First-principles data

r2SCAN+rVV10 on r2SCAN geometries gives the recoil ejection of HfF from the surface of rearranged form of amorphous HfO2 with F, then modified (O replaced by 2 F: 1.7 per nm²) (outward normal recoil direction for the entire HfF unit, held by 5 Hf-O and 2 Hf-F bonds to the surface, Hf 3.35 Å below the uppermost atom, 1.19 nm² slab at 0 K) (remark: not checked against measurements; a learned potential made the glass) a frozen-atom removal energy (to take neutral HfF far away with every atom frozen) of 20.79 eV.